Simulation summary

When holes in the valence band of Ba2OBr2 (Ibam) is calculated with HSE06 + SOC, the peak τ-scaled power factor σS²/τ at room temperature is 10 ×10¹⁰ W/(m K² s), the peak τ-scaled power factor σS²/τ at 600 K is 17 ×10¹⁰ W/(m K² s) and the peak τ-scaled power factor σS²/τ at 900 K is 19 ×10¹⁰ W/(m K² s).

We ran r2SCAN + SOC on holes in the valence band of ordered InSb0.5P0.5 (I-42d) (remark: The undoped crystal's own electrons and holes change the coefficient by 10 μV/K or more up to 10¹⁸ per cm³ at 600 K and up to 10¹⁹ at 900 K, and the second set's often at heavier doping and lower temperature too. Those values, of which some even have their sign reversed, hang on the gap, and on giving electrons and holes the same relaxation time. r2SCAN usually makes a gap too narrow. HSE06 gives these bands a gap of 0.69 eV) and found that its max. power factor/τ (Seebeck magnitude ≥ 100 μV/K, T = 300 K) is 5.3 ×10¹⁰ W/(m K² s) and its max. power factor/τ (Seebeck magnitude ≥ 100 μV/K, T = 600 K) is 21 ×10¹⁰ W/(m K² s).

When electrons in BaCdPF (P4/nmm) is calculated with HSE06 + SOC, the max. power factor/τ (Seebeck magnitude ≥ 100 μV/K, T = 600 K) is 9.0 ×10¹⁰ W/(m K² s) and the max. power factor/τ (Seebeck magnitude ≥ 100 μV/K, T = 900 K) is 16 ×10¹⁰ W/(m K² s).

We ran r2SCAN + SOC on electron transport in cadmium hexacyanoosmate(II) (Cd2Os(CN)6) (P-31m) and found that its peak τ-scaled power factor σS²/τ at room temperature is 12 ×10¹⁰ W/(m K² s), its peak τ-scaled power factor σS²/τ at 600 K is 27 ×10¹⁰ W/(m K² s) and its peak τ-scaled power factor σS²/τ at 900 K is 39 ×10¹⁰ W/(m K² s).